DFT results

We ran PBEsol on rhombohedral ErBaB2O6 [R-3] and found that its density is 5.146 g/cm³, its mean distance to the nearest neighbour is 1.589 Å, its lattice constant a is 5.197 Å, its lattice constant c is 17.47 Å and its mean distance from the Er site to its 6 nearest neighbours is 2.172 Å. We ran r2SCAN on monoclinic SrS3 [Pc] and found that its density is 3.029 g/cm³, its mean distance to the nearest neighbour is 2.313 Å, its lattice constant a is 5.211 Å, its lattice constant b is 7.018 Å, its lattice constant c is 7.107 Å and its β of the conventional cell is 129.2 °. We ran PBEsol on orthorhombic ordered Ba0.75Sr0.25O2 [Imm2] and found that its density is 4.469 g/cm³, its mean distance to the nearest neighbour is 1.840 Å, its lattice constant a is 5.774 Å, its lattice constant b is 10.19 Å, its mean distance from Sr to its 8 nearest neighbours is 2.573 Å and its mean distance from Ba to its 8 nearest neighbours is 2.662 Å. When Ca3SrO4 [Cmmm] is calculated with HSE06, the density is 3.826 g/cm³, the mean distance to the nearest neighbour is 2.429 Å, the lattice constant a is 6.940 Å, the lattice constant b is 9.809 Å, the lattice constant c is 3.466 Å and the mean distance from the Ca site to its 6 nearest neighbours is 2.437 Å.